At the SevenNet-l3i5+D3(BJ) (machine-learned potential) level, Ag4BiSb3O4S4 [I4mm, tetragonal] (remark: doubtful: the cell and its end members may not have kept one structure) shows a ΔH_mix relative to AgBiOS (P4/nmm) and AgSbOS (P4/nmm) of -9.745 meV per atom.